(01$\bar{1}$2)-oriented berlinite aluminium orthophosphate surface (P3$_{1}$21, #152)
functional: DFT-r2SCAN
E$_{vac}$ − E$_{VBM}$: 8.26 eV

(310)-oriented tetragonal Hf$_{4}$N$_{5}$Nb surface (I4/m, #87)
functional: DFT-r2SCAN
surface energy per unit area: 1.61 J/m²

rhombohedral IrKS$_{2}$ (R$\bar{3}$m, #166)
functional: AMSET (on HSE06's bands)
electron mobility (μ$_{e}$) in the PD: 106.9 cm²/Vs
hole drift mobility in the photodiode: 22.9 cm²/Vs

CdI2-type stannic selenide, temperature: 900, bands: hse06, carriers: holes, doping: 19
functional: perturbation theory (r2SCAN)
high-frequency dielectric constant used as input to AMSET: 9.2

monoclinic Cr$_{2}$F$_{5}$ (dichromium pentafluoride) (C2/c, #15)
functional: DFT-r2SCAN
remark: without scattering by spins
κ$_{ph}$,a (300 K, r2SCAN BTE): 2.21 W/mK
κ$_{ph}$(300 K) parallel to b from the Peierls–Boltzmann equation at the r²SCAN level: 4.43 W/mK
c-axis phonon thermal conductivity κ$_{ph}$ at T = 300 K (Boltzmann transport equation, r²SCAN meta-GGA): 4.63 W/mK
r2SCAN-BTE orientationally averaged lattice thermal conductivity at 300 K in the isotopically pure limit: 3.95 W/mK
r2SCAN Boltzmann-transport lattice thermal conductivity κ$_{l}$ along the best-conducting direction at 300 K: 5.22 W/mK

tetragonal OPYZn (P4/nmm, #129), temperature: 300, mass of: Y, mass: 138.9
functional: Boltzmann equation in r2SCAN, with Y's mass set to 138.9
wave-like tunneling fraction of the lattice thermal conductivity at 300 K from the Boltzmann transport equation in r2SCAN with the mass of one element altered: 1.68 %
4-phonon to total scattering rate ratio τ$_{4ph}$⁻¹/τ$_{tot}$⁻¹ for heat-carrying modes with one element's mass rescaled (phonon BTE, r2SCAN, 300 K): 8.3 %
phonon mean free path at 50% cumulative lattice thermal conductivity at 300 K (BTE, r2SCAN, one element's mass changed): 21.8 nm
κ$_{L}$ along a at 300 K (BTE, r2SCAN, one element's mass modified): 10.10 W/mK
b-axis lattice thermal conductivity at 300 K (BTE, r2SCAN) with the atomic mass of one element changed: 10.10 W/mK
lattice thermal conductivity along the c axis at 300 K (BTE, r2SCAN, one element's mass modified): 3.59 W/mK

trigonal CdHgS$_{2}$ (P3m1, #156)
functional: DFT-HSE06
calculated bandgap energy: 1.18 eV

monoclinic Cl$_{8}$Mn$_{3}$Na (C2/m, #12)
functional: r2SCAN+rVV10
remark: the magnetic order is undecided
largest atomic magnetic moment: 4.38 Bohr magnetons
μ$_{0M}$: 0.25 T
FM stabilisation energy against the most favourable competing order: -3 meV per magnetic atom